crystal & case & theory & remark & transition level above valence band of 4H-SiC (0/-1) [eV] \\
\hline
C vacancy near the interface of SiO2 on 4H-SiC(1-100) & 5.6 Å into the 4H-SiC from interface 1, at a site bonded to 4 Si & TASK & one site in one model; a metastable level in HSE06; the same calculation in HSE06 missed its lab check & 2.45 \\